Task: estimate the HSE06 on r2SCAN geometries result for an O atom (bonded to 1 In and 2 Zn; to 2 In and 2 Zn without the defect; 1.74 Å from the defect) at an O vacancy holding two H (charge +2; as one H on metal and a hydroxyl; the missing O was bonded to 2 In and 2 Zn; nearest metals Zn at 1.9 Å, Zn at 2.0 Å, In at 2.3 Å, In at 2.7 Å and Ga at 3.5 Å) in low-density a-InGaZnO4 (ρ = 5.24 g/cm³) (remark: such values missed their lab check; a learned potential made the glass; the sign means little, as η is near 1).
Answer: quadrupole coupling C_Q of ¹⁷O -4.23 MHz